Computed values

| crystal | space group | method | remark | mixing enthalpy with respect to Cm Cd3Hg4STe6 and Cm Zn3Hg4STe6 [meV per atom] |
|---|---|---|---|---|
| Zn2CdHg4STe6 | Cm | HSEsol | doubtful: it includes the strain energy of another functional's geometry | 5.353 |